DFT results

## Fe2Ga in #65, at 12 GPa
MS2 results
density of states within about 0.4 eV of the Fermi energy: 0.547 states/eV per atom
largest on-site spin moment: 2.063 Bohr magnetons

## W2Nb2Se7Te in Pm
LDA results
density of states within about 0.4 eV of the Fermi energy: 0.465 states/eV per atom

## PtMn in P4/mmm, +1% uniaxial strain along [001]
GGA-PBEsol results
remark: doubtful: the run may have ended in a false, metastable or unconverged electronic or spin state
density of states within about 0.4 eV of the Fermi energy: 0.596 states/eV per atom
largest on-site spin moment: 3.441 Bohr magnetons
energy relative to the unstrained structure: 0.707 meV atom⁻¹
uniaxial stress (+ tensile, − compressive): 1.840 GPa
lab value: unstrained PtMn (tetragonal, P4/mmm): ordered moment 4.3 μB (for Mn, 290 K)

## V2WMoTe8 in P3m1, +1% biaxial strain in the (0001) plane
rev-vdW-DF2 results
density of states within about 0.4 eV of the Fermi energy: 0.347 states/eV per atom
spin polarization around the Fermi energy: -17.73 %
largest on-site spin moment: 0.871 Bohr magnetons
energy relative to the unstrained structure: 2.041 meV atom⁻¹
mean in-plane stress σ∥ (positive = tensile): 1.276 GPa

## W2MoS9 in #65, at 3 GPa
GFN1-xTB (tight binding) results
density of states within about 0.4 eV of the Fermi energy: 0.299 states/eV per atom

## HfNb3O8 in Pmm2
vdW-DF-cx results
remark: doubtful
density of states within about 0.4 eV of the Fermi energy: 0.745 states/eV per atom

## Mo6PbS8 Chevrel phase, +3% (0001) biaxial strain
MS2 results
remark: doubtful
density of states within about 0.4 eV of the Fermi energy: 0.505 states/eV per atom

## Al5BN3P3 in #8
GGA-PBE results
density of states within about 0.4 eV of the Fermi energy: 0.066 states/eV per atom